Calculated properties

With PBEsol, we obtain for BaTiO3 (space group Cmcm) (at 4 GPa) a bulk modulus of 174 GPa. As measured, BaTiO3 (P4mm) at ambient pressure has a bulk modulus of 162 GPa.